Mo$_{2}$TiWTe$_{8}$ [Pmm2], 0.5 GPa by LAK → density of states within about 0.4 eV of the Fermi level 0.421 states/eV per atom
In$_{2}$AlSe$_{2}$S$_{2}$ [C2/m] by r²SCAN+D3(BJ) → density of states within about 0.4 eV of the Fermi level 0.211 states/eV per atom, energy of mixing from In3Se2S2 and Al3Se2S2 in the C2/m structure 38.70 meV/atom
TaSeS [P2/m], at the lattice parameters of PtSeS by r2SCAN meta-GGA → density of states within about 0.4 eV of the Fermi level 0.602 states/eV per atom
RuCuNiPt [Pmmm] by r2SCAN meta-GGA → density of states within about 0.4 eV of the Fermi level 1.424 states/eV per atom, highest zone-centre vibration of the computed cell 278.2 cm⁻¹
Ti3V3C4Si2 [P3m1] by r2SCAN meta-GGA → density of states within about 0.4 eV of the Fermi level 0.389 states/eV per atom
GaAl$_{2}$Zn$_{6}$V$_{3}$ [C2/m], -2.25% biaxial strain parallel to (001) by r2SCAN meta-GGA → density of states within about 0.4 eV of the Fermi level 0.315 states/eV per atom, energy relative to the unstrained cell 13.70 meV/atom, mean in-plane stress, positive in tension -7.535 GPa
TiCu2 [P6/mmm] by HISS → density of states within about 0.4 eV of the Fermi level 0.545 states/eV per atom
NiAs-type SnPt by DFT (PBEsol) → density of states within about 0.4 eV of the Fermi level 0.382 states/eV per atom
VW$_{4}$HfN$_{6}$ [P3m1], at the lattice parameters of HfTi$_{4}$VN$_{6}$ by DFT-LDA → density of states within about 0.4 eV of the Fermi level 0.518 states/eV per atom
RhNi$_{3}$ [Pm$\bar{3}$m] by r2SCAN meta-GGA → density of states within about 0.4 eV of the Fermi level 1.161 states/eV per atom, spin polarisation near the Fermi level -65.47 %, largest spin moment on one atom 0.934 μB
VNbTa$_{2}$S$_{8}$ [Pmm2] by r²SCAN+D3(BJ) → density of states within about 0.4 eV of the Fermi level 0.316 states/eV per atom, largest spin moment on one atom 1.360 μB
W$_{5}$Ta [P$\bar{1}$] by HISS+SOC → density of states within about 0.4 eV of the Fermi level 0.209 states/eV per atom
Zn$_{2}$Au$_{8}$ScHf [P$\bar{1}$] by r2SCAN meta-GGA → density of states within about 0.4 eV of the Fermi level 0.327 states/eV per atom, highest zone-centre vibration of the computed cell 230.2 cm⁻¹, energy of mixing from HfAu4Zn and ScAu4Zn in the C2/m structure -3.139 meV/atom
PbSn$_{2}$GeSe$_{8}$ [P2/m], strained +1.5% in shear between [100] and [010] by r²SCAN+rVV10 → density of states within about 0.4 eV of the Fermi level 0.482 states/eV per atom
Ni$_{2}$Ta [I4/mmm] by r2SCAN meta-GGA → density of states within about 0.4 eV of the Fermi level 0.423 states/eV per atom, highest zone-centre vibration of the computed cell 258.0 cm⁻¹
Ga$_{2}$Ni$_{2}$MgLa [C2/m] by r2SCAN meta-GGA → density of states within about 0.4 eV of the Fermi level 0.578 states/eV per atom, highest zone-centre vibration of the computed cell 316.1 cm⁻¹
AgCuP [F$\bar{4}$3m] by HISS → density of states within about 0.4 eV of the Fermi level 0.349 states/eV per atom, highest zone-centre vibration of the computed cell 275.6 cm⁻¹, energy of mixing from Cu2P and Ag2P in the Fm-3m structure 80.62 meV/atom
AuK$_{2}$Br$_{2}$Cl$_{2}$ [Cmmm] by HSE06 hybrid DFT (remark: doubtful: a missing or small moment may come from starting with too little spin, or none) → density of states within about 0.4 eV of the Fermi level 0.316 states/eV per atom
ordered Co$_{2}$NiAl$_{2.5}$In$_{0.5}$ [I4/mmm] by DFT (PBEsol) → density of states within about 0.4 eV of the Fermi level 0.571 states/eV per atom, shear modulus (Hill average) 78.39 GPa, Young's modulus (Hill average) 205.1 GPa, highest zone-centre vibration of the computed cell 369.2 cm⁻¹, energy of mixing from Co2NiAl3 and Co2NiIn3 in the P4/mmm structure 41.99 meV/atom, Poisson's ratio (Hill average) 0.308
Rb3NaH4Po4 [Imm2] by DFT-LDA → density of states within about 0.4 eV of the Fermi level 0.382 states/eV per atom
Y$_{6}$P$_{3}$Te$_{2}$S [C2/m] by DFT (PBEsol) → density of states within about 0.4 eV of the Fermi level 0.336 states/eV per atom, shear modulus (Hill average) 51.33 GPa, Young's modulus (Hill average) 127.6 GPa, highest zone-centre vibration of the computed cell 324.0 cm⁻¹, energy of mixing from Y2PTe and Y2PS in the R-3m structure 32.66 meV/atom, Poisson's ratio (Hill average) 0.242
Sr$_{2}$CuO$_{3}$ (distrontium cuprate) [Immm] by DFT (PBEsol) → density of states within about 0.4 eV of the Fermi level 0.121 states/eV per atom
ordered SrPtSi$_{1.5}$Ge$_{1.5}$ [C2] by r²SCAN+SOC → density of states within about 0.4 eV of the Fermi level 0.289 states/eV per atom
Sn$_{3}$YAs$_{4}$ [Pm$\bar{3}$m] by DFT-LDA (remark: doubtful) → density of states within about 0.4 eV of the Fermi level 0.315 states/eV per atom
CdHgSe2 [P4/mmm] by r²SCAN+SOC → density of states within about 0.4 eV of the Fermi level 0.270 states/eV per atom
CsCl-type InRh by DFT-LDA → density of states within about 0.4 eV of the Fermi level 0.502 states/eV per atom
ZrTi3Te8 [R-3m], -1% uniaxial strain along [1-100] by r²SCAN+D3(BJ) → density of states within about 0.4 eV of the Fermi level 0.389 states/eV per atom, energy relative to the unstrained cell 0.492 meV/atom, uniaxial stress, positive in tension -0.606 GPa
HfZnLaAs$_{3}$ [P2$_{1}$/m] by HSE03 → density of states within about 0.4 eV of the Fermi level 0.099 states/eV per atom
AlZn$_{3}$ [P$\bar{1}$] by vdW-DF-cx (remark: doubtful: it relaxed to a cell whose proportions differ from the given one's by over 8%) → density of states within about 0.4 eV of the Fermi level 0.283 states/eV per atom
SrTaP2O8 [C2/m], +1% biaxial strain in the (001) plane by HSE06 hybrid DFT → density of states within about 0.4 eV of the Fermi level 0.168 states/eV per atom, energy relative to the unstrained cell 0.863 meV/atom, mean in-plane stress, positive in tension 0.972 GPa
Be$_{3}$Fe [P4/mmm] by rev-vdW-DF2 (remark: not the ground state) → density of states within about 0.4 eV of the Fermi level 0.539 states/eV per atom, largest spin moment on one atom 0.995 μB
Bi$_{6}$In$_{3}$CaSr$_{2}$ [C2/m], strained +1.5% in shear between [001] and [010] by r2SCAN meta-GGA → density of states within about 0.4 eV of the Fermi level 0.426 states/eV per atom, energy relative to the unstrained cell 0.245 meV/atom, shear stress 0.177 GPa